According to r2SCAN+rVV10, a top Al atom (originally bonded to 5 F) carrying 1 TMEDA (TMEDA = tetramethylethylenediamine) on α-AlF₃(112̄0) (1.39 nm² cell) has a Bader charge of the Al atom of 2.63 e, a summed ligand Bader charge of 0.12 e, an Al atom outward displacement of 0.24 angstrom, a shortest bond distance from the Al atom to the surface of 1.80 angstrom and a remaining back-bond count of the Al atom to the surface of 4.